Simulation summary

cubic Ac4 Al3 Cr1 O12 [No. 229] | DFT (r2SCAN) (remark: the magnetic order is undecided) | largest atomic magnetic moment: 2.36 μ_B | μ_0M_s: 0.15 T | lowest energy among non-FM spin configurations, referenced to FM: 0.0 meV per magnetic atom
monoclinic Co1 Hf1 La2 O6 [No. 14] | r²SCAN+U | largest atomic magnetic moment: 2.63 μ_B | μ_0M_s: 0.00 T | lowest energy among non-FM spin configurations, referenced to FM: -2 meV per magnetic atom
tetragonal As1 Sc2 [No. 129] | DFT (r2SCAN) (remark: the magnetic order is undecided) | largest atomic magnetic moment: 0.27 μ_B | μ_0M_s: 0.06 T | spin polarization ratio at the Fermi energy (absolute value): 13 % | lowest energy among non-FM spin configurations, referenced to FM: 0.9 meV per magnetic atom
tetragonal Ba1 N4 Ni20 [No. 123] | DFT (r2SCAN) (remark: the magnetic order is undecided) | largest atomic magnetic moment: 0.82 μ_B | μ_0M_s: 0.30 T | spin polarization ratio at the Fermi energy (absolute value): 56 % | lowest energy among non-FM spin configurations, referenced to FM: 0.0 meV per magnetic atom
Ni(IO3)2 [P3] | r²SCAN+U | largest atomic magnetic moment: 1.72 μ_B | μ_0M_s: 0.00 T | lowest energy among non-FM spin configurations, referenced to FM: -1 meV per magnetic atom
monoclinic Mn1 N18 Nb35 [No. 8] | DFT-PBEsol | largest atomic magnetic moment: 2.21 μ_B | μ_0M_s: 0.00 T | spin polarization ratio at the Fermi energy (absolute value): 0.00 % | lowest energy among non-FM spin configurations, referenced to FM: -8 meV per magnetic atom
tetragonal Co1 Mn1 Sc1 [No. 99] | DFT (r2SCAN) (remark: the magnetic order is undecided) | largest atomic magnetic moment: 3.96 μ_B | μ_0M_s: 0.00 T | spin polarization ratio at the Fermi energy (absolute value): 0.00 % | lowest energy among non-FM spin configurations, referenced to FM: -87 meV per magnetic atom
monoclinic Ca11 Co8 Ge12 O48 Pd1 [No. 5] | r²SCAN+U | largest atomic magnetic moment: 3.07 μ_B | μ_0M_s: 0.00 T | lowest energy among non-FM spin configurations, referenced to FM: -10 meV per magnetic atom
orthorhombic Co16 Fe10 Ga13 Nb1 Ni8 [No. 25] | DFT (r2SCAN) (remark: the magnetic order is undecided) | largest atomic magnetic moment: 3.12 μ_B | μ_0M_s: 1.16 T | spin polarization ratio at the Fermi energy (absolute value): 7 % | lowest energy among non-FM spin configurations, referenced to FM: 0.0 meV per magnetic atom
orthorhombic Ca1 O3 Rh1 [No. 55] | DFT (r2SCAN) (remark: the magnetic order is undecided) | largest atomic magnetic moment: 0.58 μ_B | μ_0M_s: 0.21 T | spin polarization ratio at the Fermi energy (absolute value): 99 % | lowest energy among non-FM spin configurations, referenced to FM: 4 meV per magnetic atom
orthorhombic Mn1 P1 Ti1 [No. 62] | DFT (r2SCAN) | largest atomic magnetic moment: 2.33 μ_B | μ_0M_s: 0.61 T | spin polarization ratio at the Fermi energy (absolute value): 54 % | lowest energy among non-FM spin configurations, referenced to FM: 38 meV per magnetic atom
orthorhombic O4 Ti1 V1 [No. 20] | r²SCAN+U | largest atomic magnetic moment: 0.81 μ_B | μ_0M_s: 0.17 T | lowest energy among non-FM spin configurations, referenced to FM: 1 meV per magnetic atom
tetragonal Al7 Co8 [No. 139] | DFT (r2SCAN) (remark: the magnetic order is undecided) | largest atomic magnetic moment: 1.73 μ_B | μ_0M_s: 0.00 T | spin polarization ratio at the Fermi energy (absolute value): 0.00 % | lowest energy among non-FM spin configurations, referenced to FM: -3 meV per magnetic atom
trigonal Cr1 Ga1 Mn2 S4 [No. 164] | DFT (r2SCAN) | largest atomic magnetic moment: 4.02 μ_B | μ_0M_s: 0.00 T | lowest energy among non-FM spin configurations, referenced to FM: -91 meV per magnetic atom
double perovskite Sr2GdTaO6 | r²SCAN+rVV10 (remark: the magnetic order is undecided) | largest atomic magnetic moment: 6.84 μ_B | μ_0M_s: 0.57 T | lowest energy among non-FM spin configurations, referenced to FM: 0.0 meV per magnetic atom
Li3Zr16Zn29 [R32] | DFT (r2SCAN) | largest atomic magnetic moment: 0.72 μ_B | μ_0M_s: 0.26 T | spin polarization ratio at the Fermi energy (absolute value): 9 % | lowest energy among non-FM spin configurations, referenced to FM: 20 meV per magnetic atom